First-principles data

When PtRu₅V₆ (space group Immm) is calculated with r2SCAN, the states at Fermi level with spin-orbit coupling is 0.98 per eV per atom and the cohesive energy with spin-orbit coupling is 5.59 eV/atom.
When Fe₅Si₃U (space group P4/mmm) is calculated with r2SCAN, the states at Fermi level with spin-orbit coupling is 0.70 per eV per atom.
We ran r2SCAN on RbPdIrO6 (space group P312) and found that its states at Fermi level with spin-orbit coupling is 0.31 per eV per atom.
Experimentally, O2W (monoclinic, P21/c) has a cohesive energy of 6.6854 eV per atom (0 K). We ran r2SCAN on O₂W (space group I4₁md) and found that its states at Fermi level with spin-orbit coupling is 0.14 per eV per atom and its cohesive energy with spin-orbit coupling is 6.48 eV/atom.
When Bi₂NiSc₄ (space group I4/mcm) is calculated with r2SCAN, the states at Fermi level with spin-orbit coupling is 0.18 per eV per atom.
When PbPo₄Sn₃ (space group Cmmm) is calculated with r²SCAN+rVV10, the states at Fermi level with spin-orbit coupling is 0.011 per eV per atom.
We ran r²SCAN+rVV10 on BiCsHIn (space group P3m1) and found that its states at Fermi level with spin-orbit coupling is 0.008 per eV per atom.
We ran r2SCAN on IrLi₂O₆Sc (space group P2₁/c) and found that its states at Fermi level with spin-orbit coupling is 0.25 per eV per atom.
We ran r2SCAN on Y2AuAl3 (space group Cm) and found that its states at Fermi level with spin-orbit coupling is 0.47 per eV per atom.
We ran r²SCAN+rVV10 on NaHgBi (space group F-43m) and found that its states at Fermi level with spin-orbit coupling is 0.11 per eV per atom.
When Sr3Ir2O7 (space group I4/mmm) is calculated with r2SCAN, the states at Fermi level with spin-orbit coupling is 0.39 per eV per atom.
We ran r2SCAN on CoFeTe₄ (space group P2₁/c) and found that its states at Fermi level with spin-orbit coupling is 0.27 per eV per atom.
When Ba₂IrO₆Ti (space group Fm3̄m) is calculated with r2SCAN, the states at Fermi level with spin-orbit coupling is 0.28 per eV per atom.
We ran r²SCAN+rVV10 on BiIPo (space group P3m1) and found that its states at Fermi level with spin-orbit coupling is 0.03 per eV per atom.
When Ba₂LiPb₆ (space group Fm3̄m) is calculated with r2SCAN, the states at Fermi level with spin-orbit coupling is 0.42 per eV per atom.
When PbSe (space group P63/mmc) is calculated with r²SCAN+rVV10, the states at Fermi level with spin-orbit coupling is 0.01 per eV per atom.
We ran r²SCAN+rVV10 on Te₂Y₅ (space group C2/c) and found that its states at Fermi level with spin-orbit coupling is 0.73 per eV per atom.
We ran r²SCAN+rVV10 on PbSnTe₂ (space group R3̄m) and found that its states at Fermi level with spin-orbit coupling is 0.002 per eV per atom.
When Br₈CsIrTl₂ (space group P2/m) is calculated with r²SCAN+rVV10, the states at Fermi level with spin-orbit coupling is 0.29 per eV per atom.
When Bi₂Ga₂Sr (space group P2/m) is calculated with r²SCAN+rVV10, the states at Fermi level with spin-orbit coupling is 0.007 per eV per atom.
When La4AuN2 (space group Cmcm) is calculated with r2SCAN, the states at Fermi level with spin-orbit coupling is 0.74 per eV per atom.
We ran r2SCAN on C₃ReY₃ (space group Cmcm) and found that its states at Fermi level with spin-orbit coupling is 0.31 per eV per atom.
We ran r²SCAN+rVV10 on MgSb₂Y (space group P4/nmm) and found that its states at Fermi level with spin-orbit coupling is 0.24 per eV per atom.
We ran r²SCAN+U on Ca₂IrMnO₆ (space group C2/m) and found that its states at Fermi level with spin-orbit coupling is 0.11 per eV per atom.
When RhSnIrO6 (space group P42nm) is calculated with r2SCAN, the states at Fermi level with spin-orbit coupling is 0.16 per eV per atom.
When CaInIrO₆ (space group P3̄1c) is calculated with r2SCAN, the states at Fermi level with spin-orbit coupling is 0.37 per eV per atom.
We ran r2SCAN on Sr2IrC (space group I-42d) and found that its states at Fermi level with spin-orbit coupling is 0.34 per eV per atom.
We ran r2SCAN on IrO₆PdTe (space group P3̄1c) and found that its states at Fermi level with spin-orbit coupling is 0.10 per eV per atom.
We ran r²SCAN+rVV10 on Bi₂GePo₄ (space group R3̄m) and found that its states at Fermi level with spin-orbit coupling is 0.10 per eV per atom.
We ran r2SCAN on BiHgLiMg (space group F4̄3m) and found that its states at Fermi level with spin-orbit coupling is 0.019 per eV per atom.
We ran r²SCAN+rVV10 on Ca₅Ge₂Sb₂ (space group Cmce) and found that its states at Fermi level with spin-orbit coupling is 0.22 per eV per atom.
We ran r2SCAN on half-Heusler HfIrBi (space group F-43m) and found that its states at Fermi level with spin-orbit coupling is 0.006 per eV per atom.